Calculated properties

r2SCAN predicts that the (110) surface of tetragonal MnFeAs in P4/nmm (ending in Fe over MnAs) has a work function φ of 4.04 eV.

HSE06 predicts that C on As's site in chalcopyrite GaAlAs2 in I-42d has an acceptor ionization energy (0/-1) of 0.05 eV and a (0/-1) level's depth below the conduction band minimum of 2.03 eV.

HSE06 gives the (001) surface plane of BaYAgSe₂S in Cmcm, No. 63 (top layer half a plane of BaAgS, then Se, from the bulk band edges) a VBM depth below vacuum of 4.77 eV.

r2SCAN+rVV10 with HSE06 band edges gives a lithium-for-cadmium substitution (Li_Cd) in Cd₄TeSeS₂ in I4̄2m, No. 121 (in the growth regime where the defect forms most readily) a defect formation energy at the valence band maximum (q = +1) of 1.67 eV, a defect formation energy at the valence band maximum (q = 0) of 1.28 eV and a defect formation energy at the valence band maximum (q = -1) of 1.37 eV.

r2SCAN with HSE06 band edges predicts that Zr on Pr's site in NaPrO2 in I41/amd (in the growth that favours it most) (remark: further charges may be stable) has a formation energy for E_F in the middle of the band gap of -0.38 eV.

HSE06 predicts that Mn on Sb's site in Sr3Al3Ge2SbO14 in P321 has a (+1/0) level relative to the valence band maximum of 0.67 eV, a donor ionization energy (+1/0) of 4.79 eV, an acceptor ionization energy (0/-1) of 0.98 eV, a (0/-1) level's depth below the conduction band minimum of 4.49 eV, a (-1/-2) level relative to the valence band maximum of 4.05 eV and a (-1/-2) level's depth below the conduction band minimum of 1.42 eV.

r2SCAN with HSE06 band edges gives a phosphorus vacancy defect (Vac_P) in ordered Ga₀.₈₇₅Al₀.₁₂₅P in F4̄3m, No. 216 (16e site (0.88, 0.88, 0.88)) (remark: further charges may be stable) a (-1/-3) level relative to the valence band maximum of 1.72 eV and a (-1/-3) level's depth below the conduction band minimum of 0.55 eV.

r2SCAN predicts that the (010) surface plane of CuHg₂InS₄ in Pmn2₁, No. 31 (top layer 2 Hg, then 2 S) has a surface energy γ of 0.25 J/m2.

r2SCAN predicts that hafnium interstitial migration in bulk 2H-MoS₂ (net charge 0) (remark: In r2SCAN a form with the displaced host atom further from the guest, or the host further rearranged, lies up to 0.3 eV below the lowest compact form; If the spin changes on the way, to 2 unpaired electrons, the barrier in r2SCAN could be as low as 1.14 eV) has an E_m in the (0 0 1) plane of 1.25 eV and an upper limit on E_mig for 3D diffusion of 2.42 eV.

r2SCAN+U gives the (112̄0) surface plane of rhombohedral LaFeO₃ (top layer 2 O, then O) a position of filled surface states above the valence band edge of 0.16 eV and an isotropic surface stress f (tensile positive) of 1.7 N/m.

DD-RSH-CAM gives a fluorine vacancy defect (Vac_F) in rhombohedral LaOF in R3̄m, No. 166 a (+1/0) level relative to the valence band maximum of 5.52 eV, a donor ionization energy (+1/0) of 2.02 eV, an acceptor ionization energy (0/-1) of 6.49 eV and a (0/-1) level's depth below the conduction band minimum of 1.05 eV.

r2SCAN predicts that the (001) surface plane of Pr₃NbO₇ in Cmcm, No. 63 (top layer Pr₂O₃, then 2 O, from the bulk band edges) (remark: 4f levels left out) has a VBM depth below vacuum of 4.53 eV.

r2SCAN predicts that the (010) surface of Mn5Si in Cmmm (ending in 2 Mn over 2 Mn and Si and, on the other side, ending in Mn over Si) has a mean E_surf of 1.77 J/m2 and an isotropic part of the mean tensile surface stress of 0.8 N/m.

r2SCAN with HSE06 band edges gives antisite magnesium on the tin sublattice (Mg_Sn) in Mg₆SnO₈ in Fm3̄m, No. 225 (remark: further charges may be stable; The perfect crystal gains by a distortion that a defect or a carrier set off in another calculation, so it is probably unstable at 0 K, and these numbers are for the undistorted form) a no. of unpaired e⁻ (charge -1) of 1 and a no. of unpaired e⁻ (charge -2) of 0.00.

r2SCAN predicts that the (010) surface of HfSnO4 in Cmmm (ending in O over HfSnO2, from the bulk band edges) has a VBM depth below vacuum of 8.33 eV.

r2SCAN+rVV10 predicts that AgSbI in P1̄, No. 2 has an E_exfol of 17.1 meV Å⁻², an exfoliation energy of 88 meV/atom and an ionisation energy of the monolayer of 5.92 eV.

r2SCAN predicts that a neutral Mg vacancy in Mg3V2O8 in Cmce (site 4a at 0 0 0, Mg-rich) has a ΔM_tot of 0.0 Bohr magnetons.

r2SCAN with HSE06 band edges predicts that interstitial nitrogen (Nᵢ) in ordered Ga₀.₇₅Al₀.₂₅N in P4̄3m, No. 215 (in the growth regime where the defect forms most readily) has a formation energy for E_F in the middle of the band gap of 5.54 eV.

r2SCAN gives a dilute Au impurity in Ta₂Ge in Pnma, No. 62 (remark: it replaces Ge; with a chemical potential of -0.87 eV for the replaced atom) a dissolution energy from the elemental solute of 0.43 eV.

r2SCAN gives the (010) surface plane of Ni₄Sn₃Sb in Pmm2, No. 25 (top layer 2 Ni, then SnSb) a work function φ of 4.24 eV.

r2SCAN with HSE06 band edges gives an oxygen-for-phosphorus substitution (O_P) in ZnSiAsP in Cc, No. 9 a ZPL for capture of a valence-band hole (initial charge state -1) of 0.93 eV, a Franck–Condon shift for hole capture at charge -1 of 0.51 eV, a mean energy of the phonons coupled to hole capture by a centre of charge -1 of 15 meV, a lower bound to the Huang-Rhys S factor for hole capture at a centre in charge state -1 of 33.2, a classical hole capture barrier from the configuration coordinate diagram (initial charge -1) of 0.09 eV and an E_em (radiative h⁺ capture, initial charge -1) of 0.42 eV.

r2SCAN predicts that a gallium–nitrogen defect pair (Ga_Al–N_O) in θ-Al₂O₃ has a (+3/+1) level relative to the valence band maximum of -0.89 eV, a (+1/0) level relative to the valence band maximum of 0.28 eV and an acceptor ionization energy (0/-1) of 1.86 eV.

r2SCAN predicts that the (100) surface plane of Cu₂ZnSiTe₂Se₂ in C2, No. 5 (top layer half a plane of Cu, then Te, from the bulk band edges) has a VBM depth below vacuum of 4.55 eV.

r2SCAN with HSE06 band edges predicts that a fluorine-for-oxygen substitution (F_O) in Al₂MoO₆ in P4₂/mnm, No. 136 (Wyck. 4f, x/a = 0.3, y/b = 0.3, z/c = 0) (remark: further charges may be stable; Its formation energy is below zero at every Fermi level, so either the crystal takes up this defect in bulk, or a competing phase that would limit it isn't listed) has a (+1/0) level relative to the valence band maximum of 1.65 eV and a donor ionization energy (+1/0) of 0.56 eV.